Calculated properties

GGA-PBEsol run on (11-20)-oriented 4H-SiC with hydrogen surface termination outside the reaction site, band of the Si-H stretch of SiH bonded to three C (the higher in wavenumber of 2 such; 2 modes per cell) at the reacting site before the step SiH4(g) → SiH3* + H* (at two bonded surface atoms (bare Si and bare C)), lateral cell size 1.1 nm² finished: mean length of the stretching bonds = 1.500 Å
rev-vdW-DF2 run on amorphous HfO2 with 6.7 OH per nm², band of the O-H stretch of OH bonded to Hf (one mode per cell), 1.2 nm² cell (remark: one small patch, and a learned potential made the glass) finished: mean length of the stretching bonds = 0.969 Å
rev-vdW-DF2 run on (101) surface of α-cristobalite SiO2 with 4.9 Q³ silanols/nm², band of the O-H stretch of hydrogen-bonded OH bonded to Si (one mode per cell) at the reacting site after the step O-HfCl3* + H2O → O-HfCl2(OH)* + HCl (earlier: HfCl4 binds at O-H and loses Cl as HCl), lateral cell size 1.6 nm² (remark: the product may have lower forms) finished: mean length of the stretching bonds = 0.991 Å
rev-vdW-DF2 run on (0001)-oriented β-Si3N4 with 6.0 NH2 and 6.0 NH surface species per nm², band of the antisymmetric N-H stretch of NH2 bonded to Hf and Si (mixed with the N-H stretch of weakly hydrogen-bonded NH bonded to two Si; one mode per cell) at the reacting site after the step N-H* + Hf(NMe2)4 → N-Hf(NMe2)3* + HNMe2, lateral cell size 1.5 nm² (remark: the product may have lower forms) finished: mean length of the stretching bonds = 1.026 Å